Calculated properties

gas-phase dissociation SiMe(NHMe)⁺ → SiMe + NHMe⁺ (rearranged)
functional: ωB97M-V//ωB97X-D3(BJ)
remark: not checked against measurements
0 K dissociation energy: 2.51 eV

MoP (molybdenum monophosphide) in No. 187, substitutional Al impurity at the Mo site, element-rich limits at μ_i = μ_i(pure element) or where a vacancy formation energy reaches zero, other compounds neglected
functional: RPBE on r2SCAN geometries
remark: not checked against measurements
Al impurity formation energy in the Mo-rich limit, referenced to bulk Al: 2.21 eV
Al impurity formation energy in the P-rich limit, referenced to bulk Al: 0.95 eV

aqueous In(OH)2(H2O)-PH2 + HF2⁻ reaction (In–P cleavage, InP cluster model), 3 added explicit waters, c(etchant) = 1 mol/L, via initial addition of the new group to the metal
functional: LC-ωPBE-D3(BJ)/SMD//B3LYP-D4
remark: this method missed its lab check; includes the metal's uptake of water; the metal may hold too few waters
Gibbs free energy of the reactant complex relative to the separated reactants at 25 °C: -13.5 kJ mol⁻¹
activation free energy from the separated reactants to the first transition state (In–F bond formation) at 25 °C: 8.8 kJ mol⁻¹
G_rel of the 1st intermediate (intact bond, new metal-bound group other than H2O, T = 25 °C, referenced to separated reactants): -23.6 kJ mol⁻¹
relative free energy of the second transition structure (H transfer) at 25 °C, with the sum of the isolated reactants set to zero: 34.9 kJ mol⁻¹
ΔG of the second intermediate vs. separated reactants (bond intact, new ligand other than H2O on the metal, 25 °C): 3.0 kJ mol⁻¹
Gibbs free energy change from the isolated reactants to transition state 3 (indium–phosphorus bond scission) at 25 °C: 13.1 kJ mol⁻¹

amorphous oxide with a metal composition of In:Ga:Zn = 1:1:2, In atom (neighbours O at 2.14, 2.22, 2.27, 2.37 and 2.45 Å; H at 1.81 Å; nearest metal Zn at 3.09 Å; 1.81 Å from the defect) at an O vacancy holding one H (charge -1; as H on metal; the missing O was bonded to 2 In and 2 Zn; nearest metals Zn at 1.6 Å, In at 1.9 Å, Zn at 2.3 Å, In at 2.8 Å and Zn at 3.5 Å)
functional: HSE06 ΔSCF on r2SCAN geometries
remark: not checked against measurements; a learned potential made the glass; metals trap two of the electrons, and in HSE06 such forms are almost never as stable as charge +1; without the cell's charged background, about 0.2 eV higher per unit of positive charge
ΔE_B(In 3d) with respect to the pristine-film In average: 0.19 eV

gaseous Ag(NH3), name: amminesilver
functional: binary-encounter-Bethe (BEB) theory on Hartree-Fock orbitals with an ωB97M-V threshold
remark: not checked against measurements; Hartree-Fock's electronic state may differ from DFT's
Maxwellian electron-impact ionization rate coefficient at T_e = 2 eV: 2.1e-15 m³/s
Maxwellian electron-impact ionization rate coefficient at T_e = 3 eV: 7.6e-15 m³/s
Maxwellian electron-impact ionization rate coefficient at T_e = 5 eV: 2.6e-14 m³/s
Maxwellian electron-impact ionization rate coefficient at T_e = 10 eV: 8.4e-14 m³/s

AlIr in No. 221, shear displacement by [001] across the (110) plane
functional: PBEsol on r2SCAN geometries
remark: not checked against measurements
unstable stacking fault energy γ_usf with relaxation only normal to the slip plane: 1861 mJ/m²

unsupported (100) nanosheet comprising 6 cationic layers of orthorhombic Pca21-HfO2, polar axis ∥ c, biaxial strain ε = -1.5%, uncapped
functional: r2SCAN+rVV10
remark: not checked against measurements
mean cation Bader charge Q_B in cation layer 1 from the surface, averaged over the upper and lower faces: 2.58 e
mean cation Bader charge Q_B in cation layer 2 from the surface, averaged over the upper and lower faces: 2.65 e
mean cation Bader charge Q_B in cation layer 3 from the surface, averaged over the upper and lower faces: 2.65 e

single BN sheet placed on a single polar sheet of CuBiP2Se6, (√7×√7)R19° on (1×1), polar layer strained to fit, with BN on its Cu-free face and its dipole pointing away from that face
functional: optB86b-vdW
remark: not checked against measurements
VBM relative to the vacuum level above: -5.803 eV
conduction band minimum relative to the top vacuum level: -4.640 eV

subsurface O interstitial at the Al-terminated Al3Ta(110) surface, areal oxygen concentration 1.4 nm⁻², lowest-energy configuration with the atom 2.15–4.3 Å below the surface
functional: RPBE on rescaled rev-vdW-DF2 geometries
remark: the same calculation in rev-vdW-DF2 missed its lab check on pure metals
E_abs (O reference: H2O(g) − H2(g), exothermic if < 0): 1.12 eV
ΔE vs. O(ads): 2.33 eV

adsorbate-free cubic-phase TaN(100) with structural distortion, surface Ta atom (bonded to 5 N, and to P of the adsorbate; 0.6 Å below the adsorbate-free surface's top heavy atom) beside intact adsorbed PH3, surface coverage 0.65 nm⁻²
functional: r2SCAN on r2SCAN+rVV10 geometries
remark: the thin slab distorts; the surface is metastable, as it has a lower form
Bader atomic charge q(Ta) in the electronic ground state: 1.79 e
QTAIM charge of Ta in the presence of the core hole, including the hole's charge: 1.28 e

AlH(N(CH3)2)2 adsorbed on Al-terminated RuAl(100)
functional: rev-vdW-DF2
remark: this method missed its lab check
adsorption energy E_ads (negative = bound): -3.33 eV
E_form using solid Al and CH4, NH3 and H2 gases as references: 0.32 eV

amorphous oxide with a metal composition of In:Ga:Zn = 2:1:1, metal with a share of the trapped electrons at an O vacancy (charge 0)
functional: LAK on r2SCAN geometries
remark: such values missed their lab check; a learned potential made the glass; some sites may ionize in a larger cell
greatest absolute value of e²qQ/h (C_Q) for ⁷¹Ga among 16 such sites occupied by gallium: 33.2 MHz
1σ width of the distribution of ⁷¹Ga quadrupolar coupling magnitudes C_Q over 16 sites where that atom is gallium: 5.8 MHz